DFT results

wurtzite AlN (space group P63mc), vacancy of Al next to a vacancy of N, charge 0, atom: Al with 4 N at 1.81 to 2.28 Å, 2.6 Å from the defect | PBEsol ΔSCF on r²SCAN geometries (remark: such values missed their lab check, which had only other elements) | Al 2p core-level shift relative to the perfect crystal 0.69 eV
α-Al2O3 (space group R-3c), Ca on Al's site, charge -1, atom: Al with 6 O at 1.90 to 1.93 Å, 2.9 Å from the defect | HSE06 ΔSCF on r²SCAN geometries (remark: such values missed their lab check, which had only other elements) | Al 2p core-level shift relative to the perfect crystal -0.60 eV